Computed values

With HSE06, we obtain for the (100) surface of Ba3Sr2Pd (space group Immm) (8.7 Å film) (remark: doubtful: it includes the strain energy of another functional's geometry) a surface energy of 0.40 J/m2. With MS1, we obtain for SrRh6Ge3Si (space group P-6m2) a density of states within about 0.4 eV of the Fermi level of 0.390 states/eV per atom.